Computed values

amorphous In-Zn-O with In:Zn = 5:1, O atom (bonded to 3 In and 1 Zn; 3.48 Å from the defect) at interstitial H (charge -1; as H on metal; nearest metals Zn at 1.6 Å, In at 1.9 Å, In at 2.9 Å, Zn at 3.1 Å and In at 3.5 Å) by LAK on r2SCAN geometries (remark: such values missed their lab check; a learned potential made the glass; usually not the lowest form at this charge) → C_Q(¹⁷O) -2.94 MHz
amorphous In2O3, O atom (bonded to 3 In; 3.50 Å from the defect) at interstitial H (charge +1; as a hydroxyl; nearest metals In at 2.7 Å, In at 2.7 Å, In at 2.7 Å, In at 2.8 Å and In at 2.9 Å) by HSE06 on r2SCAN geometries (remark: such values missed their lab check; a learned potential made the glass) → C_Q(¹⁷O) 3.65 MHz
amorphous In-Zn-O with In:Zn = 1:1, O atom (neighbours Zn at 1.93 Å (which has 4 O), Zn at 1.97 Å (3 O), In at 2.21 Å (5 O), In at 2.49 Å (5 O); 2.77 Å from the defect) at an O vacancy holding one H (charge -1; as H on metal; the missing O was bonded to 2 In and 1 Zn; nearest metals In at 1.6 Å, In at 1.8 Å, Zn at 2.3 Å, In at 3.2 Å and In at 3.3 Å) by LAK on r2SCAN geometries (remark: such values missed their lab check; a learned potential made the glass; the structure isn't a minimum in HSE06; it may ionize in a larger cell; metals trap two of the electrons, and in HSE06 such forms are almost never as stable as charge +1) → C_Q(¹⁷O) 2.56 MHz, electric field gradient asymmetry parameter 0.22
a-InGaZnO4, O atom (bonded to 3 In and 1 Ga at 2.01 to 2.44 Å), defect-free, quenched sample 5 by r²SCAN (remark: such values missed their lab check; a learned potential made the glass) → C_Q(¹⁷O) 1.83 MHz, electric field gradient asymmetry parameter 0.75
amorphous Ga-Zn-O with Ga:Zn = 1:1, O atom (bonded to 1 Ga and 3 Zn at 1.89 to 2.18 Å), defect-free, quenched sample 1 by LAK on r2SCAN geometries (remark: such values missed their lab check; a learned potential made the glass) → C_Q(¹⁷O) 3.57 MHz
amorphous 5:1:6 indium-gallium-zinc oxide, O atom (bonded to 2 In and 2 Zn at 1.90 to 2.21 Å), defect-free, quenched sample 4 by r²SCAN (remark: such values missed their lab check; a learned potential made the glass) → C_Q(¹⁷O) 1.18 MHz, electric field gradient asymmetry parameter 0.22
amorphous In-Ga oxide (In:Ga = 1:1), O atom (bonded to 1 In and 2 Ga at 1.83 to 2.09 Å), defect-free, quenched sample 3 by LAK on r2SCAN geometries (remark: such values missed their lab check; a learned potential made the glass) → C_Q(¹⁷O) 5.36 MHz
amorphous In-Ga-Zn oxide (In:Ga:Zn = 2:3:1), O atom (bonded to 2 Ga and 1 Zn; 3.43 Å from the defect) at interstitial H (charge -1; as H on metal; nearest metals Ga at 1.5 Å, Ga at 1.9 Å, Ga at 3.1 Å, Ga at 3.6 Å and In at 3.8 Å) by LAK on r2SCAN geometries (remark: such values missed their lab check; a learned potential made the glass; usually not the lowest form at this charge; includes a lasting rearrangement of the glass) → C_Q(¹⁷O) 4.53 MHz
amorphous In-Ga-Zn oxide (In:Ga:Zn = 4:1:1), O atom (bonded to 2 In and 2 Zn; 2.97 Å from the defect) at an O vacancy holding one H (charge +1; as H on metal; the missing O was bonded to 3 In and 1 Zn; nearest metals In at 2.0 Å, In at 2.2 Å, Zn at 2.3 Å, In at 2.4 Å and Zn at 3.2 Å) by LAK on r2SCAN geometries (remark: such values missed their lab check; a learned potential made the glass) → C_Q(¹⁷O) 1.82 MHz
amorphous In-Ga oxide (In:Ga = 3:1), O atom (bonded to 3 In and 1 Ga; 3.20 Å from the defect) at an O vacancy (charge +2; the missing O was bonded to 3 In and 1 Ga; nearest metals In at 2.4 Å, In at 2.4 Å, In at 2.7 Å, Ga at 3.0 Å and Ga at 3.5 Å) by LAK on r2SCAN geometries (remark: such values missed their lab check; a learned potential made the glass; includes a lasting rearrangement of the glass) → C_Q(¹⁷O) -2.83 MHz
amorphous 1:2:1 indium-gallium-zinc oxide, O atom (bonded to 2 In and 2 Zn at 1.97 to 2.21 Å), defect-free, quenched sample 4 by r²SCAN (remark: such values missed their lab check; a learned potential made the glass) → C_Q(¹⁷O) 2.88 MHz, electric field gradient asymmetry parameter 0.36
amorphous 1:3:2 indium-gallium-zinc oxide, O atom (bonded to 1 In and 3 Zn; 3.33 Å from the defect) at an O vacancy (charge +2; the missing O was bonded to 2 In, 1 Ga and 1 Zn; nearest metals Ga at 2.1 Å, In at 2.3 Å, Zn at 2.5 Å, In at 2.7 Å and Ga at 3.6 Å) by HSE06 on r2SCAN geometries (remark: such values missed their lab check; a learned potential made the glass; includes a lasting rearrangement of the glass; the sign means little, as η is near 1) → C_Q(¹⁷O) -1.93 MHz
amorphous 2:1:1 indium-gallium-zinc oxide, O atom (bonded to 1 In, 1 Ga and 2 Zn; 2.99 Å from the defect) at an O vacancy holding two H (charge 0; as two H on metals; the missing O was bonded to 2 In and 2 Zn; nearest metals Zn at 2.0 Å, In at 2.1 Å, In at 2.2 Å, Zn at 2.5 Å and Zn at 3.4 Å) by HSE06 on r2SCAN geometries (remark: such values missed their lab check; a learned potential made the glass) → C_Q(¹⁷O) -1.23 MHz
amorphous In-Ga-Zn oxide (In:Ga:Zn = 1:1:2), O atom (bonded to 1 Ga and 2 Zn at 1.88 to 2.08 Å), defect-free, quenched sample 4 by LAK on r2SCAN geometries (remark: such values missed their lab check; a learned potential made the glass) → C_Q(¹⁷O) 4.16 MHz
amorphous 5:1:3 indium-gallium-zinc oxide, O atom (bonded to 1 In, 1 Ga and 2 Zn at 1.84 to 2.12 Å), defect-free, quenched sample 4 by LAK on r2SCAN geometries (remark: such values missed their lab check; a learned potential made the glass) → C_Q(¹⁷O) -2.28 MHz
amorphous In-Zn oxide (In:Zn = 2:1), O atom (bonded to 4 In; 3.63 Å from the defect) at an O vacancy holding one H (charge -1; as H on metal; the missing O was bonded to 3 In and 1 Zn; nearest metals Zn at 1.8 Å, In at 1.8 Å, In at 2.2 Å, Zn at 2.9 Å and In at 3.2 Å) by HSE06 on r2SCAN geometries (remark: such values missed their lab check; a learned potential made the glass; it may ionize in a larger cell; metals trap two of the electrons, and in HSE06 such forms are almost never as stable as charge +1) → C_Q(¹⁷O) -1.27 MHz